Relaxed structures from a DFT study of Be on B's site in BN (P63/mmc)

They can include metastable forms and reference structures, such as a clean host or a free molecule. Learned potentials proposed many of the starting structures, and made any amorphous part.

A periodic cell (B83BeN84, net moment 1 μB), relaxed in HSE06:
168
Lattice="-8.764 6.5056 -6.661 -8.764 6.5056 6.661 8.764 6.5056 -6.661" pbc="T T T"
N 0.004 11.572 -11.656
B -1.278 12.284 -11.656
N -1.341 13.692 -11.655
B -1.252 13.728 -8.352
B -6.258 9.392 -8.314
B -3.754 9.393 -8.325
B -1.251 9.393 -8.332
B 1.253 9.393 -8.332
B 3.756 9.393 -8.325
N -5.007 10.116 -8.321
N -2.503 10.116 -8.329
N 0.001 10.115 -8.334
N 2.504 10.116 -8.329
B -5.006 11.561 -8.326
B -2.502 11.561 -8.335
B 0.001 11.562 -8.341
N -6.259 12.284 -8.322
N -3.755 12.284 -8.331
N -1.251 12.284 -8.338
B -6.259 13.73 -8.325
B -3.755 13.729 -8.335
N -5.008 14.453 -8.329
N -2.504 14.453 -8.34
B -5.008 15.898 -8.327
N -6.26 16.621 -8.323
N -6.228 5.044 -4.995
N 6.236 5.044 -4.995
N -3.736 5.064 -4.996
N -1.243 5.067 -4.996
N 1.25 5.067 -4.996
N 3.743 5.064 -4.996
B -7.479 5.779 -4.995
B -4.988 5.784 -4.996
B -2.491 5.791 -4.996
B 0.004 5.792 -4.996
B 2.498 5.791 -4.996
B 4.996 5.784 -4.996
N -7.416 7.187 -4.994
N -4.967 7.234 -4.996
N -2.486 7.237 -4.996
N 0.004 7.237 -4.996
N 2.493 7.237 -4.996
N 4.974 7.234 -4.996
Be -8.76 7.922 -4.994
B -6.23 7.933 -4.995
B 6.237 7.933 -4.995
B -3.731 7.961 -4.996
B -1.242 7.962 -4.996
B 1.249 7.962 -4.996
B 3.739 7.961 -4.996
N -6.25 9.416 -4.996
N -3.743 9.41 -4.996
N -1.245 9.408 -4.996
N 1.252 9.408 -4.996
N 3.75 9.41 -4.996
N -8.76 9.513 -4.996
B -4.993 10.134 -4.996
B -2.494 10.131 -4.996
B 0.004 10.131 -4.996
B 2.502 10.131 -4.996
B -10.051 10.182 -4.996
B -7.47 10.182 -4.996
N -10.029 11.612 -4.996
N -7.491 11.612 -4.996
N -4.997 11.582 -4.996
N -2.495 11.576 -4.996
N 0.004 11.575 -4.996
B -8.76 12.323 -4.996
B -6.237 12.324 -4.996
B -3.741 12.301 -4.996
B -1.245 12.299 -4.996
N -3.743 13.743 -4.996
N -1.245 13.742 -4.996
N -8.76 13.755 -4.996
N -6.245 13.759 -4.996
B -10.019 14.479 -4.996
B -7.502 14.479 -4.996
B -4.99 14.471 -4.996
B -2.493 14.466 -4.996
N -10.017 15.913 -4.996
N -7.503 15.913 -4.996
N -4.988 15.907 -4.996
B -8.76 16.644 -4.995
B -6.241 16.625 -4.996
B -2.504 2.886 -1.653
N -3.756 3.61 -1.66
B -6.26 5.056 -1.674
B -3.756 5.055 -1.665
B -1.252 5.056 -1.656
B 1.253 5.056 -1.656
N -7.511 5.778 -1.678
N -5.007 5.779 -1.67
N -2.503 5.778 -1.661
N 0.001 5.778 -1.654
B -7.511 7.223 -1.691
B -5.007 7.224 -1.674
B -2.503 7.224 -1.664
B 0.001 7.225 -1.659
N -8.763 7.947 -1.694
N -6.259 7.947 -1.679
N -3.755 7.947 -1.668
N -1.251 7.947 -1.66
N 1.253 7.947 -1.66
B -11.268 9.392 -1.677
B -8.763 9.391 -1.684
B -6.258 9.392 -1.677
B -3.754 9.393 -1.666
B -1.251 9.393 -1.659
B 1.253 9.393 -1.659
N -12.52 10.116 -1.67
N -10.015 10.116 -1.683
N -7.511 10.116 -1.683
N -5.007 10.116 -1.67
N -2.503 10.116 -1.662
N 0.001 10.115 -1.657
B -15.024 11.561 -1.656
B -12.52 11.561 -1.665
B -10.016 11.561 -1.674
B -7.51 11.561 -1.674
B -5.006 11.561 -1.665
B -2.502 11.561 -1.656
B 0.001 11.562 -1.65
N -13.771 12.284 -1.66
N -11.267 12.284 -1.669
N -8.763 12.284 -1.676
N -6.259 12.284 -1.669
N -3.755 12.284 -1.66
N -1.251 12.284 -1.653
B -13.771 13.729 -1.656
B -11.267 13.73 -1.666
B -8.763 13.73 -1.671
B -6.259 13.73 -1.666
B -3.755 13.729 -1.656
N -15.023 14.453 -1.651
N -12.519 14.453 -1.662
N -10.015 14.452 -1.67
N -7.511 14.452 -1.67
N -5.008 14.453 -1.662
N -2.504 14.453 -1.651
B 0.001 2.886 -1.647
N -1.251 3.61 -1.647
N 1.253 3.61 -1.647
B -1.252 13.728 -1.64
N -2.507 2.91 1.665
B -3.763 3.628 1.665
N -6.262 5.07 1.665
N -3.76 5.076 1.665
B -7.512 5.793 1.665
B -5.016 5.796 1.665
B -2.52 5.819 1.665
N -7.512 7.237 1.665
N -5.014 7.237 1.665
N -2.512 7.253 1.665
B -8.76 7.96 1.665
B -6.264 7.961 1.665
B -3.767 7.965 1.665
N -11.256 9.403 1.665
N -8.76 9.404 1.665
N -6.265 9.403 1.665
N -3.769 9.401 1.665
B -12.504 10.128 1.665
B -10.009 10.128 1.665
B -7.512 10.128 1.665
B -5.016 10.128 1.665
B -2.516 10.119 1.665
N -7.511 5.778 5.008
B -7.511 7.223 5.021
N -8.763 7.947 5.024

A periodic cell (B83BeN84, charge -1), relaxed in HSE06:
168
Lattice="-8.764 6.5056 -6.661 -8.764 6.5056 6.661 8.764 6.5056 -6.661" pbc="T T T"
N 0.004 11.582 -11.658
B -1.277 12.301 -11.658
N -1.34 13.702 -11.658
B -6.261 9.394 -8.315
B -3.756 9.395 -8.325
B -1.252 9.395 -8.331
B 1.251 9.395 -8.331
B 3.756 9.395 -8.325
N -5.008 10.118 -8.324
N -2.504 10.117 -8.329
N 0 10.117 -8.331
N 2.503 10.117 -8.329
B -5.008 11.563 -8.325
B -2.503 11.564 -8.334
B 0 11.564 -8.339
N -6.26 12.286 -8.324
N -3.756 12.286 -8.33
N -1.252 12.286 -8.335
B -6.26 13.731 -8.325
B -3.755 13.732 -8.333
B -1.252 13.732 -8.349
N -5.009 14.455 -8.328
N -2.505 14.455 -8.334
B -5.008 15.9 -8.328
N -6.261 16.623 -8.324
N -6.228 5.052 -4.997
N -3.734 5.069 -4.997
N -1.242 5.07 -4.997
N 1.25 5.07 -4.997
N 3.742 5.069 -4.997
N 6.235 5.052 -4.997
B -7.479 5.796 -4.997
B -4.989 5.794 -4.997
B -2.491 5.795 -4.997
B 0.004 5.795 -4.997
B 2.498 5.795 -4.997
B 4.996 5.794 -4.997
N -7.416 7.196 -4.997
N -4.964 7.238 -4.997
N -2.484 7.24 -4.997
N 0.004 7.24 -4.997
N 2.491 7.24 -4.997
N 4.972 7.238 -4.997
Be -8.76 7.971 -4.997
B -6.234 7.95 -4.997
B -3.735 7.965 -4.997
B -1.242 7.965 -4.997
B 1.25 7.965 -4.997
B 3.742 7.965 -4.997
B 6.242 7.95 -4.997
N -6.249 9.419 -4.997
N -3.744 9.413 -4.997
N -1.245 9.411 -4.997
N 1.253 9.411 -4.997
N 3.751 9.413 -4.997
N -8.76 9.521 -4.997
B -5.009 10.134 -4.997
B -2.499 10.134 -4.997
B 0.004 10.134 -4.997
B 2.506 10.134 -4.997
B -10.006 10.167 -4.997
B -7.515 10.167 -4.997
N -10.025 11.621 -4.997
N -7.495 11.621 -4.997
N -4.998 11.587 -4.997
N -2.496 11.579 -4.997
N 0.004 11.578 -4.997
B -8.76 12.324 -4.997
B -6.249 12.322 -4.997
B -3.749 12.302 -4.997
B -1.247 12.301 -4.997
N -3.744 13.747 -4.997
N -1.245 13.745 -4.997
N -8.76 13.769 -4.997
N -6.247 13.765 -4.997
B -10.015 14.486 -4.997
B -7.505 14.485 -4.997
B -4.994 14.474 -4.997
B -2.495 14.468 -4.997
N -10.017 15.924 -4.997
N -7.503 15.924 -4.997
N -4.988 15.913 -4.997
B -6.242 16.635 -4.997
B -8.76 16.656 -4.997
B -2.504 2.889 -1.653
N -3.757 3.612 -1.663
N -1.253 3.612 -1.657
N 1.252 3.612 -1.658
B -6.262 5.058 -1.673
B -3.757 5.057 -1.664
B -1.253 5.056 -1.657
B 1.252 5.056 -1.657
N -7.513 5.78 -1.674
N -5.009 5.781 -1.668
N -2.505 5.78 -1.663
N 0 5.78 -1.661
B -7.513 7.227 -1.688
B -5.01 7.226 -1.672
B -2.505 7.226 -1.664
B 0 7.225 -1.66
N -8.764 7.949 -1.683
N -6.26 7.949 -1.673
N -3.756 7.949 -1.667
N -1.252 7.949 -1.663
N 1.252 7.949 -1.663
B -11.268 9.394 -1.677
B -8.764 9.394 -1.688
B -6.261 9.394 -1.677
B -3.756 9.395 -1.666
B -1.252 9.395 -1.66
B 1.251 9.395 -1.66
N -12.521 10.118 -1.668
N -10.017 10.118 -1.673
N -7.512 10.118 -1.673
N -5.008 10.118 -1.668
N -2.504 10.117 -1.663
N 0 10.117 -1.661
B -15.026 11.564 -1.658
B -12.521 11.563 -1.667
B -10.017 11.562 -1.674
B -7.512 11.562 -1.674
B -5.008 11.563 -1.666
B -2.503 11.564 -1.657
B 0 11.564 -1.652
N -13.773 12.286 -1.662
N -11.269 12.286 -1.667
N -8.764 12.286 -1.67
N -6.26 12.286 -1.667
N -3.756 12.286 -1.662
N -1.252 12.286 -1.657
B -13.774 13.732 -1.658
B -11.269 13.731 -1.667
B -8.764 13.731 -1.67
B -6.26 13.731 -1.667
B -3.755 13.732 -1.658
N -15.024 14.455 -1.658
N -12.52 14.455 -1.664
N -10.016 14.454 -1.667
N -7.512 14.454 -1.667
N -5.009 14.455 -1.664
N -2.505 14.455 -1.657
B 0 2.888 -1.642
B -1.252 13.732 -1.642
N -2.508 2.913 1.664
B -3.748 3.628 1.664
N -6.261 5.074 1.664
N -3.758 5.081 1.664
B -7.51 5.795 1.664
B -5.007 5.796 1.664
B -2.508 5.816 1.664
N -7.511 7.239 1.664
N -5.012 7.242 1.664
N -2.509 7.26 1.664
B -8.76 7.962 1.664
B -6.261 7.963 1.664
B -3.762 7.969 1.664
N -11.256 9.407 1.664
N -8.76 9.406 1.664
N -6.265 9.407 1.664
N -3.768 9.407 1.664
B -12.505 10.132 1.664
B -10.008 10.131 1.664
B -7.512 10.131 1.664
B -5.015 10.132 1.664
B -2.514 10.129 1.664
N -7.513 5.78 5.004
B -7.513 7.227 5.019
N -8.764 7.949 5.014
